Simulation summary

Li2FeW2O8 [P-1]
functional: r²SCAN+U
maximum local magnetic moment: 3.42 Bohr magnetons
saturation magnetisation μ_0M_s: 0.00 T
ferromagnetic stabilization energy relative to the lowest competing magnetic order: -2 meV per magnetic atom

Zr2SiSb3 [P-4m2]
functional: r2SCAN
E_form: -0.63 eV per atom

CaCo2Ge2 [I4/mmm]
functional: r2SCAN
crystallographic density Dx: 6.13 g/cc
energy relative to competing phases: -53 meV/atom
E_coh: 4.25 eV per atom
DOS at EF: 0.29 per eV per atom

Y3InO6 [Ia-3]
functional: r²SCAN+rVV10
V/N: 14.4 Å³/atom

Sb8Se3 [R-3m]
functional: r²SCAN+D4
E_form: -0.11 eV per atom

HfAs2 [Pnma]
functional: r2SCAN
crystallographic density Dx: 9.66 g/cc
energy relative to competing phases: -29 meV/atom
E_coh: 4.88 eV per atom
DOS at EF: 0.09 per eV per atom

BaBS3 [P1]
functional: r2SCAN
r2SCAN high-frequency relative permittivity: 4.43

Pb2Ga2S5 [Pna21]
functional: HSE06
calculated smallest direct band-gap energy Eg,dir: 2.71 eV

hexagonal MnPtGa [P63/mmc]
functional: r2SCAN
crystallographic density Dx: 11.73 g/cc
energy relative to competing phases: -39 meV/atom
E_coh: 4.56 eV per atom
DOS at EF: 0.30 per eV per atom

InAl2N3 [Cmc21]
functional: r2SCAN
vertical energy gap from the conduction band edge to the next band up: 2.37 eV
minimum energy spacing between the highest and second-highest valence bands near the band edge: 0.00 eV
minimum eigenvalue of the hole effective-mass tensor: 0.86 m0
hole effective mass in the heaviest direction: 2.93 m0
energy separation between the VBM and the opposite-spin valence band edge: 0.00 eV
energy separation between the highest and second-highest valence bands at the VBM k-point: 0.06 eV

MgHgO2 [R-3m]
functional: HSE06
V/N: 13.4 Å³/atom

YTi2Fe9 [R-3m]
functional: r2SCAN
bulk modulus K: 141 GPa

Gd3YO6 [Ia-3]
functional: r2SCAN
modulus of rigidity (G): 60 GPa
modulus of elasticity in tension: 158 GPa

SrMg2As2 [P-3m1], (10-11) surface
functional: r²SCAN+rVV10
ionization potential: 3.96 eV

Mg2SiO4 [Cmc21]
functional: r2SCAN
E_form: -2.87 eV per atom
expt.: Mg2SiO4 (forsterite, Pnma): formation enthalpy -2178.5 kJ/mol (298 K)

ZrSnSe4 [Imm2]
functional: HSE06
magnetization M: 0.00 μB/atom